Calculated properties

We ran DFT-PBEsol on a neutral vacancy on the gallium sublattice (VGa) (site 6 of 7) in Ga$_{7}$PAs$_{2}$Sb$_{4}$ in Imm2 (28-atom supercell, elemental reference states) (remark: doubtful) and found that its defect formation energy is 3.03 eV.
We ran vdW-DF2 on the Ag$_{3}$Br$_{2}$Cl$_{2}$ (100) surface in P-1 (7.8 Å thick film) and found that its E$_{vac}$ − E$_{CBM}$ is 6.61 eV.
We ran DFT (LDA) on Al$_{2}$Si$_{2}$S$_{5}$O in Cm and found that its atomic volume is 17.0 Å³/atom.
We ran DFT-r2SCAN on a neutral vacancy on the gallium sublattice (VGa) in LaGaSe$_{2}$ in Pmn2$_{1}$ (32 atoms per supercell) and found that its mean outward relaxation of the nearest neighbours around the defect is 0.031 Å and its maximum host-atom displacement Δr$_{max}$ is 0.282 Å.
When a (010)-oriented film of Bi$_{5}$Sb$_{7}$ (~13 Å thick ({11-20} of the parent hexagonal lattice), outermost Sb replaced by Sn) is calculated with DFT-HSE06 (remark: doubtful: this k-mesh is coarse for a metal), the work function φ is 4.34 eV.
We ran DFT-HSE06 on a copper atom occupying a tin lattice site (CuSn) in rock-salt stannous selenide (1/16 substitution) and found that its calculated energy gap between occupied and unoccupied states is 0.000 eV.
We ran PBEsol+D3 on a copper atom occupying a zinc lattice site (CuZn) in α-dipotassium tetrabromozincate in P2$_{1}$/m (Cu doping level: 12.5%) and found that its total magnetization of the cell is 1 Bohr magnetons and its largest local spin magnetic moment μ$_{spin}$ is 0.426 Bohr magnetons.
When Nb5Se4 in I4/m is calculated with HSEsol, the density of states within about 0.2 eV of the Fermi energy is 0.401 states/eV per atom.
We ran DFT-r2SCAN on the (100) surface of Ti2NbGe2 in P4/mbm (10.2 Å film) and found that its work function φ is 4.15 eV.
We ran DFT-HSE06 on the (0001) surface of HfGe2 in P6222 (11.6 Å film) and found that its calculated E$_{g}$ is 0.00 eV. Measurements on bulk HfGe2 (Cmcm) find a band gap of 0 eV (a metal, no gap).
When Fr$_{2}$VOF$_{5}$ in I4mm is calculated with PET-MAD-S 1.6 (machine-learned potential), the C$_{44}$ is 8.77 GPa, the VRH Poisson's ratio is 0.358, the polycrystalline longitudinal elastic wave velocity v$_{l}$ is 2.632 km/s, the isotropic aggregate V$_{S}$ is 1.238 km/s and the Θ$_{D}$ (elastic) is 151.8 K.
We ran DFT-PBEsol on a neutral nickel-on-titanium antisite defect (NiTi) in Ti$_{2}$Ni in I4/mcm (supercell size: 24 atoms, chemical potential limit: Ni-rich) and found that its defect formation energy is -0.74 eV.